tetragonal barium calcium manganese oxide (BaCaMnO$_4$) [I4mm, tetragonal], +1.5% uniaxial strain along [001], other dimensions held; HSE06 hybrid DFT; highest spin moment of any atom: 2.709 μ_B
V2MoSe6 [P-6m2]; HSE06 hybrid DFT; highest spin moment of any atom: 1.274 μ_B
Na2FeBr4 [Cmmm], spins up-up-down; DFT (PBEsol); highest spin moment of any atom: 3.453 μ_B
cubic zirconium iron cobalt boride (Zr$_2$Fe$_8$Co$_{13}$B$_6$) [Fm$\bar{3}$m, cubic]; DFT (PBE); highest spin moment of any atom: 1.710 μ_B
Fe6PtNi [Fm-3m]; DFT (PBEsol); highest spin moment of any atom: 2.603 μ_B; Voigt–Reuss–Hill shear modulus: 49.74 GPa; E$_{Hill}$: 134.7 GPa; second-order elastic constant C$_{11}$: 176.4 GPa; second-order elastic constant C$_{12}$: 142.9 GPa; second-order elastic constant C$_{44}$: 98.96 GPa
tetragonal zinc chromium selenide (Zn$_2$CrSe$_4$) [P$\bar{4}$2m, tetragonal]; M06-SX; highest spin moment of any atom: 2.771 μ_B
rhombohedral strontium ruthenium rhodium oxide (Sr$_8$RuRhO$_{12}$) [R$\bar{3}$, rhombohedral]; r2SCAN meta-GGA; highest spin moment of any atom: 1.970 μ_B
trigonal cesium lithium chromium hydride (Cs$_2$LiCrH$_6$) [P$\bar{3}$m1, trigonal], spins alternating (10-10) planes; DFT (PBEsol); highest spin moment of any atom: 2.856 μ_B; energy referenced to the state obtained from a ferromagnetic (FM) initial guess: -0.40 meV per Cr atom